Computed values

Compound, System, Theory, Remark, Shortest O–La bond length [Å], Longest O-La bond distance [Å], Oxygen–nitrogen bond distance to the adsorbate [Å]
bare hexagonal La2O3(0001) surface, "surface O atom (bonded to 3 La, and to N of the adsorbate; 0.6 Å above the adsorbate-free surface's top heavy atom) beside reacted NF3 (split into NO (with O from the slab, on La and O) and 3 × F (on La)), surface coverage 0.83 nm⁻²", r2SCAN+rVV10, other products may be lower, 2.49, 2.72, 1.36